Computed values

- CuCaCsH₄ [P2₁/m]: HSE06 hybrid DFT calculated lowest direct bandgap 3.79 eV, calculated band gap including spin-orbit coupling 3.41 eV
- AlCu₂Ba₂F₁₂ [P1̄]: r2SCAN meta-GGA magnetic moment per atom 0.0 μB per atom
- Pt₂BaO₆ [P3̄1m]: r2SCAN meta-GGA bulk elastic modulus 96 GPa
- Ti2MnNiPd2Al2 [P-4m2]: r2SCAN meta-GGA second-order elastic constant C11 297 GPa, second-order elastic constant C12 97.9 GPa, second-order elastic constant C13 148 GPa, second-order elastic constant C33 247 GPa, second-order elastic constant C44 102 GPa, second-order elastic constant C66 60.0 GPa
- Ca4SnSb [P4/mmm]: r2SCAN meta-GGA colour parameter L* 64, CIELAB a* (+ red, − green) -2, CIELAB b* -2, C* value in CIELAB color space 3
- Ir₂La₃B₂N₃ [I4/mmm]: r2SCAN meta-GGA reflectivity (450 nm) 35 %, reflectivity (550 nm) 34 %, reflectivity (633 nm) 38 %, reflectivity (650 nm) 38 %
- K₂RbAsO₄ [I4̄2m]: r2SCAN meta-GGA average Bader charge of Rb 0.87 e, average Bader charge of K 0.85 e, average Bader charge of As 2.75 e, average Bader charge of O -1.33 e
- Ir₂Nb₃Se₁₀ [P1̄]: r2SCAN+rVV10 formation enthalpy -0.7 eV/atom